Computed values

When tetragonal NaGaH$_8$ (I$\bar{4}$) is calculated with HSE, the theoretical smallest valence-to-conduction band separation at the same k-point is 6.78 eV.
When CsNa2BP2 (R-3m) is calculated with r²SCAN+rVV10, the net spin moment is 0.0 μ_B/atom.